1. gaseous Ge(hmds), name: (bis(trimethylsilyl)amido)germanium: binary-encounter-Bethe (BEB) theory on G0W0 levels//ωB97X-D3(BJ) (remark: not checked against measurements) E(σ_max) for electron-impact ionization 66 eV
2. gaseous InCl2(dmae), name: dichloro(2-dimethylaminoethoxo)indium: binary-encounter-Bethe (BEB) theory on G0W0 levels//ωB97X-D3(BJ) (remark: not checked against measurements) E(σ_max) for electron-impact ionization 77 eV
3. gaseous InFCl2, name: dichlorofluoroindium: binary-encounter-Bethe (BEB) theory on G0W0 levels//ωB97X-D3(BJ) (remark: not checked against measurements) E(σ_max) for electron-impact ionization 83 eV
4. gaseous tBuCOOH, name: pivalic acid: binary-encounter-Bethe (BEB) theory on G0W0 levels//ωB97X-D3(BJ) (remark: not checked against measurements) E(σ_max) for electron-impact ionization 81 eV